First-principles data

With r2SCAN, we obtain for Mg4Sr2Si3 (space group P-62m, no. 189) a crystal density of 2.78 g/cc, a signed distance to the hull of all other phases (positive above) of -9 meV/atom, a cohesive energy of 3.11 eV atom⁻¹ and a D(EF) of 0.03 per eV per atom.